Calculated properties

compound; system; theory; d(Si–F) for the bond formed by the reaction [angstrom]; Si-F Mayer bond order (bond formed by the reaction)
the transition state of the gas-phase ligand exchange ZrF4 + SiH2Cl2 → ZrHF3 + SiHCl2F; singlet path, step 2 of 2; ωB97X-D3(BJ); 1.63; 0.95